Simulation summary

Task: estimate the DFT-r2SCAN result for the neutral H interstitial in MgTa3B8 [P6/mmm] (48-atom cell, μi = μi(pure element)).
Answer: defect formation energy 1.00 eV

Q: What does DFT-PBEsol give for a neutral Sn interstitial in SnSi3 [C2/m] (32-atom host supercell, Si-rich regime)?
A: The defect formation energy is 1.00 eV.

Q: What does DFT-r2SCAN give for a neutral As vacancy (site 8 of 8) in Ga3Al5As8 [Pm] (32-atom cell, from the pure elements)?
A: The defect formation energy is 4.07 eV.

Q: What does mBEEF give for a neutral As vacancy (site 2 of 6) in In2GaAl3As6 [P3m1] (36-atom cell, μi = μi(pure element)) (remark: doubtful: it includes the strain energy of another functional's geometry)?
A: The defect formation energy is 2.54 eV.